Calculated properties

Sc$_3$CoPt$_2$ (space group P4/mmm)
functional: PBEsol
density of states within about 0.2 eV of the Fermi level: 0.591 states/eV per atom
spin polarisation near the Fermi level: -3.57 %
largest spin moment on one atom: 0.594 μB
magnetocrystalline anisotropy (positive for an easy axis): 0.016 meV/atom
magnetocrystalline anisotropy per volume (positive for an easy axis): 0.159 MJ/m³
orbital moment of the most magnetic element: 0.040 μB

Pd$_9$Ni$_2$Au (space group P4/mmm)
functional: mBEEF
density of states within about 0.4 eV of the Fermi level: 1.058 states/eV per atom
spin polarisation near the Fermi level: -43.96 %
largest spin moment on one atom: 1.098 μB

Sc3Cu2Hg (space group P4/mmm)
functional: LDA
density of states within about 0.2 eV of the Fermi level: 0.781 states/eV per atom

Ca$_3$La$_6$BC$_2$Ga$_3$ (space group C2/m)
functional: optB88-vdW
density of states within about 0.4 eV of the Fermi level: 0.948 states/eV per atom

Sr$_2$TeSeV$_4$O$_{16}$ (space group C2/m), pressure: 4.5 GPa
functional: SevenNet-0 (machine-learned potential)
volume: 14.3 Å³ per atom

Ir$_3$Co$_{13}$ (space group Cmm2)
functional: PBEsol
density of states within about 0.4 eV of the Fermi level: 1.166 states/eV per atom
spin polarisation near the Fermi level: -17.18 %
largest spin moment on one atom: 1.714 μB

SnGeTe$_3$ (space group P$\bar{3}$1m)
functional: MGGAC
density of states within about 0.2 eV of the Fermi level: 0.339 states/eV per atom

Mg$_2$Sc$_2$O$_5$ (space group P6$_3$/mmc)
functional: MN15-L
hole mass (harmonic mean over directions): 1.614 m_e